{"formula": "Na4Ca2SnP4", "sg": "Cc", "xc": "r2SCAN+rVV10", "⟨V_Bader⟩(Na) [Å³]": 10.6, "⟨V_Bader⟩(Ca) [Å³]": 14.8, "⟨V_Bader⟩(Sn) [Å³]": 20.3, "⟨V_Bader⟩(P) [Å³]": 43.1}